Calculated properties

Hf3Ta4C7 (No. 8), N incorporated on the C sublattice (site 6 of 7), substitution level 1/21
functional: PET-OMat-S (machine-learned potential)
substitution energy: -1.38 eV

InGaSe2 (P-6m2), Br substituting for Se (site 2 of 4), 1 in 24
functional: HSE06+D3(BJ)
remark: doubtful: it includes the strain energy of another functional's geometry
substitution energy: 1.30 eV

TiSn2PtS8 (No. 164), Bi incorporated on the Sn sublattice, substitution level 1/6
functional: DFT (LDA)
remark: doubtful: it includes the strain energy of another functional's geometry
substitution energy: 1.42 eV

Si2C (No. 119), Ga incorporated on the Si sublattice (next to 4 C), substitution level 1/20
functional: DFT-PBEsol
substitution energy: 0.14 eV

MnAu2Ga (No. 225), Cd incorporated on the Ga sublattice, substitution level 1/8
functional: SevenNet-l3i5 (machine-learned potential)
substitution energy: 0.16 eV

Y2IrRh (No. 123), Au incorporated on the Rh sublattice, substitution level 1/8
functional: DFT-PBEsol
substitution energy: -0.10 eV

epsilon-InSe, Pd incorporated on the Se sublattice (site 1 of 2), substitution level 1/16
functional: rVV10
substitution energy: 1.31 eV

CaAg2 (Imma), Zr substituting for Ca, 1 in 8
functional: PET-OMAD-S (machine-learned potential)
substitution energy: 1.46 eV

BaCuSi (No. 198), Y incorporated on the Ba sublattice, substitution level 1/8
functional: DFT-r2SCAN
substitution energy: -0.09 eV

Cd2Sn2AsSb3 (C2), Ag substituting for Cd, 1 in 8
functional: PET-OMat-S (machine-learned potential)
substitution energy: 0.57 eV

β-GaSe, Ge incorporated on the Se sublattice, substitution level 1/16
functional: DFT-r2SCAN
remark: doubtful: it includes the strain energy of another functional's geometry
substitution energy: 2.87 eV

CsLiFeS2 (No. 67), Br incorporated on the S sublattice, substitution level 1/12
functional: N12
remark: doubtful: it includes the strain energy of another functional's geometry
substitution energy: 0.50 eV

MgCo2Sn (P4/mmm), Sb substituting for Sn, 1 in 8
functional: SCAN
remark: doubtful: it includes the strain energy of another functional's geometry
substitution energy: -0.02 eV

YZr3N4 (Pm-3m), Sc substituting for Zr, 1 in 12
functional: PET-OMAD-S (machine-learned potential)
substitution energy: -0.30 eV

LaCuS2 (No. 14), Te incorporated on the S sublattice (3-fold site), substitution level 1/16
functional: r2SCAN+SOC
remark: doubtful: it includes the strain energy of another functional's geometry
substitution energy: 1.17 eV

CsScS2 (No. 160), P incorporated on the S sublattice (site 2 of 2), substitution level 1/14
functional: DFT-PBEsol
substitution energy: 3.21 eV

Ba3Ga2Ge2 (Immm), Zn substituting for Ga, 1 in 10
functional: r2SCAN+rVV10
remark: doubtful: it includes the strain energy of another functional's geometry
substitution energy: 0.51 eV

InGa5P4As2 (No. 21), Zn incorporated on the Ga sublattice (site 1 of 3), substitution level 1/10
functional: vdW-DF2
remark: doubtful: it includes the strain energy of another functional's geometry
substitution energy: 0.31 eV

Ta4FeP (No. 124), W incorporated on the Ta sublattice, substitution level 1/16
functional: PET-MAD-S 1.6 (machine-learned potential)
substitution energy: 0.54 eV

ordered Sc0.5Al0.5N (No. 12), C incorporated on the N sublattice (site 1 of 4), substitution level 1/16
functional: DFT (LDA)
remark: doubtful: it includes the strain energy of another functional's geometry
substitution energy: 4.70 eV

Zr2Ir6B (P4/mmm), W substituting for Zr, 1 in 8
functional: DFT-r2SCAN
substitution energy: 3.11 eV

Sc4GeTe3 (No. 65), Sb incorporated on the Ge sublattice, substitution level 1/4
functional: DFT-r2SCAN
substitution energy: -0.02 eV

LiLuC2O6 (No. 148), Pb incorporated on the Lu sublattice, substitution level 1/4
functional: optB88-vdW
remark: doubtful: it includes the strain energy of another functional's geometry
substitution energy: 7.57 eV

ilmenite-type LiNbO3, Fe incorporated on the Li sublattice, substitution level 1/8
functional: r2SCAN+rVV10
remark: doubtful: the run may have ended in a false, metastable or unconverged electronic or spin state
substitution energy: 3.44 eV

SnSi13 (Imm2), B substituting for Si (site 1 of 7), 1 in 26
functional: DFT-HSE06
remark: doubtful: it includes the strain energy of another functional's geometry
substitution energy: 1.17 eV

La2Sc4Ge3O2 (I4/mmm), Se substituting for O, 1 in 6
functional: DFT-PBEsol
remark: doubtful: it relaxed to a cell whose proportions differ from the given one's by over 8%
substitution energy: 4.84 eV

Sc4GeCBi (No. 11), Au incorporated on the Bi sublattice, substitution level 1/4
functional: DFT-HSE06
substitution energy: -0.34 eV

GeBi4Te7 (P-3m1), Ni substituting for Bi (site 2 of 2), 1 in 12
functional: rVV10
substitution energy: 1.47 eV

ordered Rb0.5K0.5Br0.5I0.5 (No. 123), S incorporated on the I sublattice, substitution level 1/8
functional: DFT (LDA)
remark: doubtful: it includes the strain energy of another functional's geometry
substitution energy: 3.00 eV

ordered HfS0.25Se0.75Te (No. 6), Lu incorporated on the Hf sublattice (site 3 of 4), substitution level 1/8
functional: HSE06+D3(BJ)
remark: doubtful: it includes the strain energy of another functional's geometry
substitution energy: -0.44 eV

CrAu12In3 (No. 123), Cd incorporated on the In sublattice (site 1 of 2), substitution level 1/6
functional: r2SCAN+rVV10
remark: doubtful: it includes the strain energy of another functional's geometry
substitution energy: -0.13 eV

BiSb3Se6 (No. 11), S incorporated on the Se sublattice (site 4 of 6), substitution level 1/24
functional: DFT-r2SCAN
substitution energy: -0.07 eV